B2(ads) → 2 B(ads) on mixed-terminated (Al/Ir) IrAl(110) by harmonic transition-state theory on optB88-vdW//rev-vdW-DF2 (remark: the same calculation in rev-vdW-DF2 missed its lab check on barriers) => log10 of the forward rate constant in s⁻¹ at 200 °C 1.6, log10 of the forward rate constant in s⁻¹ at 300 °C 3.7, log10 of the forward rate constant in s⁻¹ at 400 °C 5.1, log10 of the reverse rate constant in s⁻¹ at 300 °C, per site at unit coverages -3.8
the gas-phase dissociative ionization e⁻ + Ru(C6H6)(C4H6) → Ru(C6H6) + 1,3-C4H6⁺ + 2 e⁻, ligand: butadiene by B2GP-PLYP-D3(BJ)//ωB97X-D3(BJ) (remark: not checked against measurements) => thermochemical threshold at 0 K 12.71 eV